Calculated properties

When one impact of a neutral 6.8 eV Xe atom on bare Pt(111) (incident at 30° from the normal, on a line that passes 1.24 Å from Pt at the top and 1.32 Å from Pt at the top, slab at 0 K, depths below the host's highest atom, negative above it) is calculated with r2SCAN molecular dynamics (remark: one trajectory, not a mean), the instantaneous separation r between the projectile and its nearest neighbour at 1.3 fs is 4.45 Å, the instantaneous separation r between the projectile and its nearest neighbour at 24 fs is 3.76 Å, the instantaneous separation r between the projectile and its nearest neighbour at 44.4 fs is 3.15 Å, the instantaneous separation r between the projectile and its nearest neighbour at 64.9 fs is 2.56 Å, the instantaneous separation r between the projectile and its nearest neighbour at 87.6 fs is 2.12 Å and the instantaneous separation r between the projectile and its nearest neighbour at 93 fs is 2.11 Å.
We ran r2SCAN molecular dynamics on one impact of a neutral 25 eV Ar atom on monolayer MoS₂ (incident along the normal, aimed at a point 0.1 Å from the middle of the widest gap between the top atoms, on a line that passes 1.73 Å from S at the top and 1.87 Å from S at the top, slab at 0 K, depths below the host's highest atom, negative above it) (remark: one trajectory, not a mean) and found that its instantaneous separation r between the projectile and its nearest neighbour at 1.2 fs is 3.70 Å, its instantaneous separation r between the projectile and its nearest neighbour at 7.1 fs is 3.14 Å, its instantaneous separation r between the projectile and its nearest neighbour at 13.1 fs is 2.63 Å, its instantaneous separation r between the projectile and its nearest neighbour at 19.3 fs is 2.22 Å, its instantaneous separation r between the projectile and its nearest neighbour at 26.5 fs is 2.01 Å and its instantaneous separation r between the projectile and its nearest neighbour at 39.1 fs is 2.22 Å.
We ran r2SCAN molecular dynamics on one impact of a neutral 25 eV Ar atom on Si(100)-(2×1), with one H on each dimer atom (incident along the normal, aimed at a point 0.1 Å from the middle of the widest gap between the top atoms, on a line that passes 1.91 Å from Si 1.2 Å below the top and 0.15 Å from Si 2.5 Å below the top, slab at 0 K, depths below the host's highest atom, negative above it) (remark: one trajectory, not a mean) and found that its instantaneous separation r between the projectile and its nearest neighbour at 1.2 fs is 3.03 Å, its instantaneous separation r between the projectile and its nearest neighbour at 7.1 fs is 2.81 Å, its instantaneous separation r between the projectile and its nearest neighbour at 13 fs is 2.74 Å, its instantaneous separation r between the projectile and its nearest neighbour at 19 fs is 2.80 Å, its instantaneous separation r between the projectile and its nearest neighbour at 25.1 fs is 2.39 Å and its instantaneous separation r between the projectile and its nearest neighbour at 31.6 fs is 2.02 Å.
We ran r2SCAN molecular dynamics on one impact of a neutral 35 eV Ar atom on rearranged form of amorphous SiO2 with F (incident along the normal, on a line that passes 0.56 Å from F 1.4 Å below the top and 0.92 Å from Si 2.3 Å below the top, slab at 0 K, depths below the host's highest atom, negative above it) (remark: one trajectory, not a mean; a learned potential made the glass) and found that its instantaneous separation r between the projectile and its nearest neighbour at 1 fs is 3.25 Å, its instantaneous separation r between the projectile and its nearest neighbour at 6 fs is 2.61 Å, its instantaneous separation r between the projectile and its nearest neighbour at 11 fs is 2.00 Å, its instantaneous separation r between the projectile and its nearest neighbour at 16.5 fs is 1.54 Å, its instantaneous separation r between the projectile and its nearest neighbour at 17.8 fs is 1.52 Å and its instantaneous separation r between the projectile and its nearest neighbour at 24.5 fs is 1.86 Å.
We ran r2SCAN molecular dynamics on one impact of a neutral 25 eV Ar atom on clean W(110) surface (incident along the normal, on a line that passes 0.87 Å from W at the top and 0.84 Å from W 2.1 Å below the top, slab at 0 K, depths below the host's highest atom, negative above it) (remark: one trajectory, not a mean) and found that its instantaneous separation r between the projectile and its nearest neighbour at 1.2 fs is 4.26 Å, its instantaneous separation r between the projectile and its nearest neighbour at 7.1 fs is 3.63 Å, its instantaneous separation r between the projectile and its nearest neighbour at 13 fs is 3.00 Å, its instantaneous separation r between the projectile and its nearest neighbour at 19 fs is 2.39 Å, its instantaneous separation r between the projectile and its nearest neighbour at 25.3 fs is 1.81 Å and its instantaneous separation r between the projectile and its nearest neighbour at 30 fs is 1.60 Å.
We ran r2SCAN molecular dynamics on one impact of a neutral 5 eV Ar atom on (0001) graphite surface (incident at 45° from the normal, on a line that passes 1.90 Å from C at the top and 0.92 Å from C at the top, slab at 0 K, depths below the host's highest atom, negative above it) (remark: one trajectory, not a mean) and found that its instantaneous separation r between the projectile and its nearest neighbour at 1.3 fs is 3.49 Å, its instantaneous separation r between the projectile and its nearest neighbour at 15.6 fs is 2.93 Å, its instantaneous separation r between the projectile and its nearest neighbour at 28.6 fs is 2.55 Å, its instantaneous separation r between the projectile and its nearest neighbour at 44.2 fs is 2.35 Å, its instantaneous separation r between the projectile and its nearest neighbour at 46.8 fs is 2.34 Å and its instantaneous separation r between the projectile and its nearest neighbour at 62.4 fs is 2.53 Å.
We ran r2SCAN molecular dynamics on one impact of a neutral 15 eV Ar atom on adsorbate-free monoclinic HfO₂(1̄11) (incident along the normal, aimed at a point 0.1 Å from the middle of the widest gap between the top atoms, on a line that passes 0.30 Å from O 2.0 Å below the top and 1.78 Å from Hf 1.5 Å below the top, slab at 0 K, depths below the host's highest atom, negative above it) (remark: one trajectory, not a mean) and found that its instantaneous separation r between the projectile and its nearest neighbour at 1.3 fs is 3.47 Å, its instantaneous separation r between the projectile and its nearest neighbour at 8.9 fs is 3.02 Å, its instantaneous separation r between the projectile and its nearest neighbour at 16.6 fs is 2.66 Å, its instantaneous separation r between the projectile and its nearest neighbour at 24.4 fs is 2.45 Å, its instantaneous separation r between the projectile and its nearest neighbour at 33 fs is 2.05 Å and its instantaneous separation r between the projectile and its nearest neighbour at 42.1 fs is 1.88 Å.
When one impact of a neutral 5 eV Cl atom on bare Mo(110) (incident along the normal, aimed at a point 0.1 Å from the highest Mo atom, on a line that passes 0.10 Å from Mo at the top and 1.47 Å from Mo 2.1 Å below the top, slab at 0 K, depths below the host's highest atom, negative above it) is calculated with r2SCAN molecular dynamics (remark: one trajectory, not a mean), the instantaneous separation r between the projectile and its nearest neighbour at 1.3 fs is 3.52 Å, the instantaneous separation r between the projectile and its nearest neighbour at 11.2 fs is 2.88 Å, the instantaneous separation r between the projectile and its nearest neighbour at 20.5 fs is 2.23 Å, the instantaneous separation r between the projectile and its nearest neighbour at 31.4 fs is 1.68 Å, the instantaneous separation r between the projectile and its nearest neighbour at 37.1 fs is 1.82 Å and the instantaneous separation r between the projectile and its nearest neighbour at 53.1 fs is 2.92 Å.
We ran r2SCAN molecular dynamics on one impact of a neutral 25 eV Ar atom on Si₀.₅Ge₀.₅(100)-2×1 passivated with one chlorine atom per dimer atom (incident along the normal, on a line that passes 0.53 Å from Cl 2.0 Å above the top and 1.22 Å from Ge at the top, slab at 0 K, depths below the host's highest atom, negative above it) (remark: one trajectory, not a mean) and found that its instantaneous separation r between the projectile and its nearest neighbour at 43.2 fs is 2.41 Å, its instantaneous separation r between the projectile and its nearest neighbour at 55.9 fs is 2.36 Å, its instantaneous separation r between the projectile and its nearest neighbour at 87.9 fs is 2.78 Å, its instantaneous separation r between the projectile and its nearest neighbour at 118.9 fs is 3.18 Å, its instantaneous separation r between the projectile and its nearest neighbour at 133.9 fs is 3.28 Å and its instantaneous separation r between the projectile and its nearest neighbour at 163.9 fs is 3.80 Å.
We ran r2SCAN molecular dynamics on one impact of a neutral 25 eV Ne atom on GaN(0001), with three Cl for every four top Ga atoms (incident along the normal, on a line that passes 1.42 Å from Cl 1.8 Å above the top and 0.16 Å from Ga 0.1 Å below the top, slab at 0 K, depths below the host's highest atom, negative above it) (remark: one trajectory, not a mean) and found that its instantaneous separation r between the projectile and its nearest neighbour at 0.8 fs is 3.21 Å, its instantaneous separation r between the projectile and its nearest neighbour at 5 fs is 2.65 Å, its instantaneous separation r between the projectile and its nearest neighbour at 9.3 fs is 2.13 Å, its instantaneous separation r between the projectile and its nearest neighbour at 13.7 fs is 1.76 Å, its instantaneous separation r between the projectile and its nearest neighbour at 18.5 fs is 1.74 Å and its instantaneous separation r between the projectile and its nearest neighbour at 23.5 fs is 1.76 Å.